Simulation summary

r²SCAN predicts that layered perovskite Sr₂Nb₂O₇ (Cmc2₁) (-1.5% equibiaxial strain in (001)) has a conduction-band effective mass of 1.24 m0. r²SCAN predicts that Sc₄TeSe₅ (C2) (+3.6% [100] uniaxial strain) (remark: doubtful) has a conduction-band effective mass of 1.27 m0. r2SCAN+rVV10 predicts that CH₈N₄O₄S (P1̄) (remark: doubtful) has a conduction-band effective mass of 5.40 m0. PBEsol predicts that rhombohedral perovskite LaGaO₃ (shear strain of +5.4% between the [0001] and [11̄00] directions) has a conduction-band effective mass of 0.46 m0. AM05 gives ScHf₂NbO₈ (I4̄m2) a conduction-band effective mass of 1.09 m0. PBEsol predicts that SrCaTeO₅ (P1) has a conduction-band effective mass of 0.60 m0. r²SCAN gives Zr₂Mo₃WO₁₆ (P1) (-1% equibiaxial strain in (001)) (remark: doubtful) a conduction-band effective mass of 1.81 m0. r²SCAN gives AgInSiSe₄ (I4̄) a conduction-band effective mass of 0.20 m0. r2SCAN+D4 gives C₆Cl₂N₂S₄ (P2₁/c) (-1.2% equibiaxial strain in (001)) a conduction-band effective mass of 1.47 m0. r²SCAN gives Na₂YAsO₄ (P2/m) a conduction-band effective mass of 0.47 m0. optB88-vdW predicts that Sr₃Sc₂O₆ (I4/mmm) (shear strain of +6.75% between the [100] and [001] directions) has a conduction-band effective mass of 1.36 m0. r2SCAN+rVV10 predicts that WSe₂ (P6̄m2) (pressure: 2 GPa) has a conduction-band effective mass of 0.48 m0. rSCAN gives alpha-Mg₂C₃ (+2% equibiaxial strain in (001)) a conduction-band effective mass of 0.47 m0. vdW-DF gives alpha-HgS (shear strain of +1.5% between the [11̄00] and [112̄0] directions) a conduction-band effective mass of 0.44 m0. Experiment gives unstrained HgS (sphalerite, F-43m) an electron mass of 0.045 m_e. HSE06 predicts that RbY₂TlSe₄ (P6̄m2) (+2% equibiaxial strain in (112̄0)) (remark: doubtful) has a conduction-band effective mass of 0.80 m0. r2SCAN+D3(BJ) predicts that ZrSn₂S₂Se₄ (Cm) has a conduction-band effective mass of 0.84 m0. HSE06 predicts that CaN₆ (Fddd) (-1.2% equibiaxial strain in (100)) has a conduction-band effective mass of 0.78 m0. PBEsol predicts that SrLa2Te2F4 (I4/mmm) (+2% uniaxial strain along [001], other dimensions held) has a conduction-band effective mass of 0.44 m0. LDA predicts that CTe2 (Pbcn) (-0.8% biaxial strain in the (001) plane) (remark: doubtful) has a conduction-band effective mass of 0.64 m0. r²SCAN predicts that BaSrCa₂Bi₂O (I4mm) (in the unit cell of BaSrCa₂Sb₂O) has a conduction-band effective mass of 0.18 m0. r²SCAN predicts that Cd₅SeTe₄ (I4̄) has a conduction-band effective mass of 0.09 m0. r2SCAN+D3(BJ) predicts that As₄Se₂S₃ (C2/c) (-3.6% [100] uniaxial strain) has a conduction-band effective mass of 0.55 m0. SCAN gives LiLuS₂ (R3̄m) (under biaxial strain of -4.5% in the (0001) plane, other dimensions fixed) a conduction-band effective mass of 0.39 m0. HSE06 predicts that CaZrSeO₆ (P312) has a conduction-band effective mass of 0.56 m0.